With r2SCAN meta-GGA, we obtain for Ti<sub>2</sub>VC<sub>3</sub> in P6<sub>3</sub>/mmc a heat of formation of -0.8 eV per atom.
Calculations on WPt<sub>3</sub> in Cm with r2SCAN meta-GGA yield a total magnetic moment per atom of 0.0 μ_B/atom.
With HSEsol, we obtain for SrCa<sub>2</sub>O<sub>3</sub> in I4/mmm a heat of formation of -3.0 eV per atom.
With r²SCANh, we obtain for TlGa<sub>25</sub>SbAs<sub>25</sub> in P1 a calculated E<sub>g</sub> of 1.3 eV.
With G0W0@r²SCAN (with r²SCAN's spin-orbit coupling added), we obtain for HgCd3Te4 in P-43m a calculated lowest direct energy gap at the G0W0 level including spin–orbit interaction of 0.96 eV and a lowest direct bandgap relative to the fundamental bandgap (one-shot GW with spin-orbit interaction) of 0.00 eV.
With r2SCAN meta-GGA, we obtain for the (100) surface of kyanite-type Al<sub>2</sub>GeO<sub>5</sub> a surface energy per unit area of 1.3 J m⁻².
Calculations on Na<sub>2</sub>Lu<sub>4</sub>Si<sub>8</sub>PN<sub>17</sub> in Cm with r2SCAN meta-GGA yield a total magnetic moment per atom of 0.0 μ_B/atom.
With G0W0@r²SCAN (with r²SCAN's spin-orbit coupling added), we obtain for CsRb<sub>3</sub>InHf<sub>2</sub>ZrSbO<sub>12</sub> in P1 a calculated lowest direct energy gap at the G0W0 level including spin–orbit interaction of 4.84 eV and a lowest direct bandgap relative to the fundamental bandgap (one-shot GW with spin-orbit interaction) of 0.02 eV.
Calculations on the (100) surface of MgRe<sub>2</sub>N<sub>4</sub> in Pnnm with r2SCAN meta-GGA (remark: may be polar) yield a surface energy per unit area of 2.5 J m⁻².
Calculations on the (112) surface of CaPdZnSi2 in I-4m2 with r2SCAN meta-GGA yield a work function φ of 4.3 eV.
Calculations on LiScS<sub>2</sub> in Pmmn with r²SCAN+rVV10 yield a heat of formation of -2.0 eV per atom.
Calculations on ordered Ga<sub>0.75</sub>Al<sub>0.25</sub>N in Pmn2<sub>1</sub> with r2SCAN meta-GGA yield a total magnetic moment per atom of 0.0 μ_B/atom.